DFT results

At the PBEsol level, a (10-10) slab of hexagonal Sc2Se in P63/mmc, No. 194 (t_film = 9.2 Å) shows a work function of 2.9 eV.
At the r²SCAN level, a Ta-for-Nb substitution (Ta_Nb) in tetragonal NbFeIr2 in P4/mmm, No. 123 (1 out of 8) shows a density of states within about 0.4 eV of the Fermi level of 0.671 states/eV per atom, a spin polarisation near the Fermi level of -7.99 %, a net spin moment of the cell of 15.53 μB and a largest spin moment on one atom of 2.428 μB.
At the MACE-MPA-0 (machine-learned potential) level, the (010) surface of Ga in Cmcm (16.0 Å film) shows a surface energy of 0.5 J/m2. Measurements on Ga (Cmce) find a mean surface energy of 0.767 J/m² (283 to 293 K).
At the r²SCAN level, Cr3Si-type Ta3Si shows a calculated band gap of 0.0 eV. In the lab, Ta3Si (Pm-3n) shows a band gap of 0 eV (A15, a metal, no gap).
According to PBEsol, a nanosheet of TiSSe has a lattice constant a of 3.411 Å, a mean distance to the nearest neighbour of 2.440 Å, a height between the outermost atoms of 2.967 Å and a mean distance from Ti to its 6 nearest neighbours of 2.468 Å.
According to HSE06, an As-for-Ge substitution (As_Ge) (site 3 of 5) in orthorhombic SnGe5Si8 in Imm2, No. 44 (1 out of 10) (remark: doubtful: it includes the strain energy of another functional's geometry) has a substitution energy of 0.7 eV.
According to r²SCAN, triclinic In3Ga3P2Sb3As in P1, No. 1 has a density of 5.286 g/cm³, a mean distance to the nearest neighbour of 2.542 Å, a lattice constant a of 6.031 Å, a lattice constant b of 6.081 Å, a lattice constant c of 9.526 Å and a mean distance from Sb to its 4 nearest neighbours of 2.707 Å.
According to PET-MAD-S 1.6 (machine-learned potential), a (0 0 1) slab of tetragonal Sc2Ti2CBi2 in I4/mmm, No. 139 (t_film = 7.4 Å) has a surface energy of 0.5 J/m2.
At the r²SCAN level, an Ag-for-Ta substitution (Ag_Ta) in hexagonal tantalum diboride (1 out of 24) shows a density of states within about 0.4 eV of the Fermi level of 0.296 states/eV per atom.
According to r²SCAN, a neutral Al vacancy (V_Al) (8-fold site) in tetragonal NbNi2Al3 in P4/mmm, No. 123 (24 atoms per supercell) has a density of states within about 0.4 eV of the Fermi level of 0.492 states/eV per atom.
According to r²SCAN, a Ca-for-Ru substitution (Ca_Ru) in cubic ruthenium oxide (RuO2) in Pa-3, No. 205 (1 out of 8) has a density of states within about 0.4 eV of the Fermi level of 0.589 states/eV per atom.
According to WC, a (11-20) slab of rhombohedral LaFe in R-3m, No. 166 (t_film = 7.9 Å) (remark: doubtful: it includes the strain energy of another functional's geometry) has a surface energy of 1.4 J/m2.
According to LDA, a neutral At vacancy (V_At) (7-fold site) in monoclinic BaH2At in Cm, No. 8 (32 atoms per supercell) has a net spin moment of the cell of 1.003 μB and a largest spin moment on one atom of 0.019 μB.
According to PBEsol, a Zr-for-La substitution (Zr_La) in monoclinic BaLaAlS4 in P21/m, No. 11 (1 out of 4) has a lattice constant a of 6.562 Å, a lattice constant b of 6.562 Å, a lattice constant c of 8.354 Å, a mean distance from the doped site to its 6 nearest neighbours of 2.653 Å and a change in volume per atom of -1.849 %.
According to r²SCAN, a (1 1 0) slab of orthorhombic LaZn4 in Cmcm, No. 63 (t_film = 21.3 Å) (remark: doubtful) has a density of states within about 0.2 eV of the Fermi level of 0.564 states/eV per atom.
At the HISS level, Sr2PdAg in P21/m shows a density of states within about 0.2 eV of the Fermi level of 0.409 states/eV per atom.
According to PBEsol, CoAl3 in P42/mnm has a calculated band gap of 0.0 eV.
At the HSE06 level, a Si-for-Ge substitution (Si_Ge) (site 2 of 2) in tetragonal BaCaRh2Ge2 in P4mm, No. 99 (1 out of 8) shows a density of states within about 0.4 eV of the Fermi level of 0.392 states/eV per atom.
According to HSE06, a neutral La-on-Al antisite defect (La_Al) in cubic La6Al2O in Fm-3m, No. 225 (relative to the pure elements, supercell of 36 atoms) (remark: doubtful: it includes the strain energy of another functional's geometry) has a formation energy of 2.1 eV.
According to r²SCAN, As substituting for Se in CdAl4P4Se in R3m (1 in 4) (remark: doubtful: the moment doesn't fit the electron count, so bands are partly filled on this k-mesh) has a net spin moment of the cell of 0.778 μB and a largest spin moment on one atom of 0.254 μB.
According to HSE12, a (0 0 1) slab of orthorhombic cobalt phosphoselenide (CoPSe) in Pbca, No. 61 (t_film = 11.1 Å) has a calculated band gap of 1.5 eV.
At the r²SCAN level, rhombohedral Mg4ZnHg3F8 in R-3m, No. 166 shows a density of states within about 0.4 eV of the Fermi level of 0.093 states/eV per atom.
At the TM level, a (11-20) slab of rhombohedral HgSbAs in R3m, No. 160 (t_film = 5.8 Å) shows an electron affinity of 4.4 eV.
At the AM05 level, CuAu-type NbIr shows a density of states within about 0.4 eV of the Fermi level of 0.820 states/eV per atom.
At the PBEsol level, a neutral Co vacancy (V_Co) in orthorhombic TiCo in Pnma, No. 62 (32 atoms per supercell) shows a density of states within about 0.4 eV of the Fermi level of 0.872 states/eV per atom.
At the r²SCAN level, a neutral Te vacancy (site 3 of 3) in Cd8S5Te3 in Cm (32-atom cell, from the pure elements) shows a formation energy of 2.3 eV.
According to PBEsol, an Ir-for-Pt substitution (Ir_Pt) (14-fold site) in monoclinic Fe3Co3Pt2Ni2 in Pm, No. 6 (1 out of 6) has a density of states within about 0.4 eV of the Fermi level of 0.990 states/eV per atom, a spin polarisation near the Fermi level of -39.57 %, a net spin moment of the cell of 46.37 μB and a largest spin moment on one atom of 2.822 μB.
According to PBEsol, a neutral Co-on-Cr antisite defect (Co_Cr) in hexagonal CrCo3 in P63/mmc, No. 194 (24 atoms per supercell) (remark: doubtful) has a density of states within about 0.4 eV of the Fermi level of 1.092 states/eV per atom, a spin polarisation near the Fermi level of -10.68 %, a net spin moment of the cell of 11.92 μB and a largest spin moment on one atom of 1.745 μB.
According to HSE06, AgCrTiS4 in I212121 (remark: doubtful) has a calculated widest gap near the Fermi level of 0.552 eV, a calculated gap between filled and empty levels of 0.552 eV and a largest spin moment on one atom of 2.990 μB.
At the PBEsol level, a (1 0 0) slab of tetragonal Ti2Mo2N3 in I4/mmm, No. 139 (t_film = 8.4 Å) shows a density of states within about 0.2 eV of the Fermi level of 0.499 states/eV per atom.
According to MACE-MPA-0 (machine-learned potential), a (1 1 0) slab of tetragonal La5CS4 in I4/m, No. 87 (t_film = 19.3 Å) has a surface energy of 0.7 J/m2.
According to SCAN+rVV10, rhombohedral K4CdP2 in R-3m, No. 166 has a formation energy of -0.5 eV/atom.